DFT results

cuprite dicopper oxide, Fe diffusing interstitially, charge state +1, unpaired electrons: 3
functional: r²SCAN
remark: The search reached its limit of time before it had tried every likely hop, so a lower path is likelier than usual; The lowest form's or the saddle's largest moves, in the smaller cell and then in HSE06, add up to over 0.8 Å, so HSE06's value is less sure
energy barrier for three-dimensional migration: 0.67 eV

orthorhombic Ca2ZnO3 (Cmc21, orthorhombic), substitutional Li on the Ca site (Li_Ca), in the growth that favours it most
functional: r2SCAN with HSE06 band edges
remark: further charges may be stable
formation energy with the Fermi level at midgap: 0.08 eV

hexagonal silver cobaltite (P63/mmc, hexagonal)
functional: r²SCAN
energy above the ground-state hull: 0.0 meV per atom
cohesive energy: 4.32 eV per atom
D_calc: 7.59 g/cm3

rutile titania, Zr diffusing interstitially, charge state +4
functional: r²SCAN
remark: In r2SCAN a form with the displaced host atom further from the guest, or the host further rearranged, lies up to 0.5 eV below the lowest compact form
[0 0 1] migration barrier: 1.41 eV
upper bound on the 3D migration barrier: 1.54 eV

monoclinic Zn2(BO3)(OH) (P21, monoclinic), (001) slab, H termination above O
functional: r²SCAN
outward relaxation of surface H atoms relative to the slab center: -0.66 Å

Hg0.867V0.133Se (F-43m), random alloy
functional: r2SCAN+rVV10
ΔE_f: -0.28 eV per atom

tetragonal La4Si2O7S3 (I41/amd, tetragonal), S vacancy (V_S), site 4a at 0 0.75 0.12
functional: r2SCAN with HSE06 band edges
remark: further charges may be stable
transition level ε(1+/2+) measured from the VBM: 2.50 eV
transition level ε(1+/2+) measured down from the CBM: 1.24 eV
transition level ε(0/1+) measured from the VBM: 3.31 eV
transition level ε(0/1+) measured down from the CBM: 0.43 eV

orthorhombic ordered Sr0.5Ca0.5SnO3 (Pmn21, orthorhombic), (010) slab, 2 O termination above SrO, from the bulk band edges
functional: HSE06
ionization potential (IP): 7.44 eV

spinel copper cobalt sulfide, (100) slab, half a layer of Cu termination above 2 S
functional: r²SCAN
WF: 5.40 eV

monoclinic CaFe3O(PO4)3 (P21/m, monoclinic), neutral Fe vacancy (V_Fe), site 2a at 0 0 0, Fe-rich
functional: r2SCAN+U
change in total magnetic moment: -3.8 μ_B

tetragonal ZrP2S6 (P42/m, tetragonal), (101) slab, 2 S termination above S
functional: r²SCAN
mean in-plane tensile surface stress: 0.3 N/m

monoclinic In2Ti2O7 (C2/m, monoclinic), neutral O vacancy (V_O), site 8j at 0.23 0.17 0.21, O-rich
functional: r²SCAN
defect formation energy (no ionic relaxation): 5.25 eV
change in total magnetic moment: 0.0 μ_B

monoclinic dipotassium tetrathionate (Cc, monoclinic), substitutional N on the O site (N_O), site 4a at 0.12 0.06 0.44
functional: HSE06
transition level ε(0/1+) measured from the VBM: 1.28 eV
transition level ε(0/1+) measured down from the CBM: 3.83 eV
transition level ε(1-/0) measured from the VBM: 2.16 eV
transition level ε(1-/0) measured down from the CBM: 2.95 eV

tetragonal digallium pentatelluride (I4/m, tetragonal), (101) slab, Te termination above Ga, from the bulk band edges
functional: HSE06
ionization potential (IP): 5.51 eV

monoclinic palladium(II) selenate (C2/c, monoclinic), (110) slab, half a layer of Pd termination above 2 O, from the bulk band edges
functional: r²SCAN
ionization potential (IP): 7.03 eV

La2Ir3Sb4 (Pnma), (001) surface, ending in La over IrSb2
functional: r²SCAN
WF: 3.84 eV

tetragonal indium(II) selenide (I4/mmm, tetragonal), (001) slab, In termination above Se
functional: r²SCAN
surface energy: 0.49 J m-2

triclinic PtSi3P2 (P1, triclinic), (20-3) slab, 0.5 Si (out of PtSi2P) termination above SiP, from the bulk band edges
functional: r²SCAN
ionization potential (IP): 5.16 eV

tetragonal cuprous azide (I41/amd, tetragonal), (100) slab, N termination above CuN and, on the other side, CuN3 termination above N
functional: r2SCAN+rVV10
surface energy averaged over both terminations: 0.24 J m-2
mean direction-averaged surface stress (tensile positive): 0.4 N/m

monoclinic Ba2CaAl2As4 (C2/m, monoclinic), Al vacancy (V_Al)
functional: r2SCAN+rVV10 with HSE06 band edges
remark: further charges may be stable
unpaired electron number in the q = -1 state: 0.00
unpaired electron number in the q = -2 state: 1

tetragonal ordered Mg0.25Hg0.5Cd0.25Se (I-42m, tetragonal), (001) slab, half a layer of Hg termination above 2 Se, from the bulk band edges
functional: r2SCAN+rVV10
CBM depth below vacuum: 5.14 eV

V0.75Mg0.25B2 (P6/mmm), random alloy
functional: r²SCAN
ΔE_f: -0.62 eV per atom

monoclinic ordered BeGeAs1.5P0.5 (C2, monoclinic), P-on-As antisite (P_As), site 4c at 0.25 0.24 0.22, in the growth that favours it most
functional: r2SCAN with HSE06 band edges
formation energy with the Fermi level at midgap: 0.04 eV

orthorhombic strontium gallium sulfide (Cccm, orthorhombic), (011) slab, 2 S termination above Ga, from the bulk band edges
functional: HSE06
ionization potential (IP): 7.07 eV

V2O3 (C2/c), (100) surface, ending in O over V, from the bulk band edges
functional: r2SCAN+U
ionization potential (IP): 4.22 eV

tetragonal Y2Ni2In (P4/mbm, tetragonal), (110) slab, half a layer of In termination above Y
functional: r²SCAN
WF: 3.75 eV

langasite-type barium tantalum gallium silicate, (11-20) slab, 2 Ba termination above 2 O and, on the other side, Ga termination above 2 O
functional: r²SCAN
surface energy averaged over both terminations: 1.37 J m-2
mean direction-averaged surface stress (tensile positive): 0.1 N/m

hexagonal CaPt5 (P6/mmm, hexagonal), (10-11) slab, half a layer of Pt termination above Pt and CaPt2
functional: r²SCAN
WF: 4.80 eV

bixbyite indium sesquioxide (Ia-3, cubic), complex formed by substitutional C on the O site and substitutional C on the O site (C_O–C_O)
functional: HSE06
remark: C_O–C_O(+8) is lower with its parts further apart; C_O–C_O(+8) may not be converged; a level of C_O–C_O may be missing
total magnetic moment in charge state +8: 0 μ_B

cubic ordered InAs0.75P0.25 (P-43m, cubic), substitutional C on the P site (C_P), in the growth that favours it most
functional: r2SCAN+rVV10 with HSE06 band edges
formation energy at the VBM for charge state 0: 2.89 eV
formation energy at the VBM for charge state -1: 2.92 eV

trigonal Bi2Mg4O9 (P-3c1, trigonal), (10-10) slab, O termination above Mg2O, O, O and Bi2O
functional: r²SCAN
surface energy: 1.36 J m-2

MgCN2 (P63/mmc), S on N's site
functional: r2SCAN with HSE06 band edges
transition level ε(0/1+) measured from the VBM: 2.70 eV
transition level ε(0/1+) measured down from the CBM: 2.27 eV
transition level ε(1-/0) measured from the VBM: 2.99 eV
transition level ε(1-/0) measured down from the CBM: 1.98 eV
transition level ε(2-/1-) measured from the VBM: 4.25 eV
transition level ε(2-/1-) measured down from the CBM: 0.72 eV